With HSE06, we obtain for a regular Si-O bond near the interface of SiO₂ on Ge(001) (1.8 Å into the amorphous SiO2 from interface 1, total charge 0, reaction: Si-O + H2 → Si-H + H-O) (remark: one path at one site in one model; may include a change elsewhere in the stack; not checked against measurements) an energy of the initial state relative to the neutral site alone and H2 in the gas of 0.02 eV, an energy of the transition state relative to the neutral site alone and H2 in the gas of 2.39 eV and an energy of the final state relative to the neutral site alone and H2 in the gas of 1.12 eV.

Calculations on F at the O position in theta-Al₂O₃ (on the O site with 3 Al neighbours at a mean 1.79 Å, net spin 0 μB at charge +1 and 1 μB at charge 0, in a metastable form at charge +1) with DD-r²SCAN + one-dimensional multiphonon theory with HSE06 coupling (remark: one charge is never the lowest (negative U); from an extrapolated curve; other routes probably dominate; such values missed their lab check badly, and real capture can be far faster) yield a direct multiphonon capture cross-section at 300 K (electron capture at charge +1) of 1.6e-14 cm².